compound	symmetry	system	theory	lowest optical phonon at the zone centre (negative if imaginary) [cm⁻¹]
C15 ScNi2	-	at p = 2.5 GPa	AM05	127.7
trigonal KIrTe2	P-3m1	-	GAM	79.22
tetragonal LiAgIn2Se4	I-4	-	HISS	46.91
Co2IrPd	P21/m	-	PET-OMat-S (machine-learned potential)	59.72
tetragonal YAg2Si2	I4/mmm	-	PET-OMAD-S (machine-learned potential)	94.41
orthorhombic Ni3Cu3Sn2	Pmmm	-	PET-OMat-S (machine-learned potential)	91.03
Nb6Ga2C	I4/mmm	-	PET-OMat-S (machine-learned potential)	31.95
orthorhombic V11Mo	Immm	-	SevenNet-l3i5 (machine-learned potential)	73.04